Simulation summary

compound & space group & system & theory & remark & top optical phonon [cm⁻¹] \\
\hline
Al2BiLuO6 & P4/mmm & at a pressure of 10 GPa & DFT (PBE) & without LO-TO splitting & 829 \\
ordered Cd0.5Zn0.5Se0.5Te0.5 & R3m & ε_biax = -1.2% in the (10-10) plane & DFT-LDA & without LO-TO splitting & 196 \\
PtFeB2 & Pmc21 & - & DFT (PBEsol) & without LO-TO splitting & 665 \\
Al2InN3 & Immm & lattice parameters set to GaAl2N3 values & DFT (PBE) & without LO-TO splitting & 828 \\